| formula | symmetry | case | theory | index of refraction n at a wavelength of 589 nm accounting for electron-hole attraction | measured |
|---|---|---|---|---|---|
| trigonal Al5BN6 | P31m, No. 157 | uniaxially strained by +3% along [0001] | HSE06+BSE | 2.175 | - |
| orthorhombic In2CaO4 | Cmcm, No. 63 | constrained to the CaSc2O4 lattice | G0W0+BSE | 2.072 | - |
| rhombohedral Lu2MgSiO6 | R-3, No. 148 | - | HSE06+BSE | 2.057 | - |
| trigonal Mg2SrS3 | P-3m1, No. 164 | constrained to the CaMg2S3 lattice | HSE06+BSE | 2.481 | - |
| cubic Na6OSI2 | Fm-3m, No. 225 | - | HSE06+BSE | 2.194 | - |
| rhombohedral ZnCN2 | R-3m, No. 166 | -2.4% (11-20) biaxial strain, out-of-plane dimension fixed | HSE06+BSE | 2.265 | - |
| 3R-AlCuO2 | - | - | HSE06+BSE | 2.463 | - |
| rhombohedral AlScBi2O6 | R3, No. 146 | -0.75% (0001) biaxial strain | HSE06+BSE | 2.607 | - |
| tetragonal Zn2SiO4 | I-42m, No. 121 | under an applied pressure of 6 GPa | HSE06+BSE | 1.809 | Zn2SiO4 (willemite, R-3) at ambient pressure: refractive index = 1.691 (at 589 nm) |
| rhombohedral AlAgS2 | R-3m, No. 166 | uniaxially strained by -2.4% along [1-100] | HSE06+BSE | 2.926 | unstrained AlAgS2 (chalcopyrite, I-42d): refractive index = 2.3 |
| hexagonal AlAgO2 | P63/mmc, No. 194 | +2.25% [11-20]/[0001] shear strain | HSE06+BSE | 2.479 | - |
| rhombohedral AlGaO3 | R3m, No. 160 | - | HSE06+BSE | 1.959 | - |
| rhombohedral Mg2SSe | R-3m, No. 166 | under an applied pressure of 10 GPa | HSE06+BSE | 2.584 | - |
| tetragonal ZnCdTl2F6 | P4/mmm, No. 123 | - | HSE06+BSE | 1.941 | - |
| tetragonal InGaCaS4 | P4/nbm, No. 125 | - | HSE06+BSE | 2.575 | - |
| tetragonal ZnNa2SiS4 | I-4, No. 82 | - | HSE06+BSE | 2.316 | - |
| rock salt AlN | - | - | HSE06+BSE | 2.360 | AlN (P63mc): refractive index = 2.15 (infrared) |
| SnSi3O8 | Cmmm | - | G0W0+BSE | 1.801 | - |
| Ag2HPS4 | P1 | - | HSE06+BSE | 2.774 | - |
| α-Si3N4 | - | +3% (11-20) biaxial strain | HSE06+BSE | 2.120 | unstrained Si3N4 (α, P31c): refractive index = 2.1 (single crystal) |
| tetragonal GeSiO4 | I41md, No. 109 | - | G0W0+BSE | 1.901 | - |
| trigonal ZnLiRbO2 | P3m1, No. 156 | - | HSE06+BSE | 2.028 | - |
| orthorhombic CaRb2BrClI2 | Immm, No. 71 | - | HSE06+BSE | 1.930 | - |
| monoclinic SrGeAs2O8 | C2/m, No. 12 | constrained to the BaGeAs2O8 lattice | G0W0+BSE | 1.761 | - |
| monoclinic GaLuK2O4 | P2/m, No. 10 | constrained to the K2LuInO4 lattice | HSE06+BSE | 2.029 | - |
| tetragonal Na2BrCl | P4/nmm, No. 129 | 4/4 SL | HSE06+BSE | 1.851 | - |
| TeO2 | C2 | +3% biaxial strain in the (100) plane | HSE06+BSE | 2.393 | unstrained TeO2 (P41212): refractive index = 2.26 (at 633 nm) |
| tetragonal LuOBr | P4/nmm, No. 129 | - | HSE06+BSE | 2.124 | - |
| hexagonal LuSH | P-6m2, No. 187 | - | HSE06+BSE | 3.100 | - |
| BeZnSe2 | P3m1 | -4.5% uniaxial strain along [0001], other dimensions held | HSE06+BSE | 2.699 | - |
| cubic SrSiO3 | Pm-3m, No. 221 | ε = -2.4% along [110], all other strain components zero | HSE06+BSE | 1.973 | unstrained SrSiO3 (monoclinic): refractive index = 1.599 (at 589 nm, smaller of two listed indices) |
| tetragonal ZrHf3O8 | P-4m2, No. 115 | -1.5% (100) biaxial strain | HSE06+BSE | 2.288 | - |